Simulation summary

## Ga2CO (No. 115)
DFT (PBEsol) results
atomic volume: 12.1 Å³/atom

## W6IrAl (No. 200)
DFT (r2SCAN) results
atomic volume: 15.5 Å³/atom

## SrMgO2 (No. 152)
DFT (r2SCAN) results
atomic volume: 15.3 Å³/atom

## Ti4B2PSe (No. 187)
DFT (PBEsol) results
atomic volume: 13.5 Å³/atom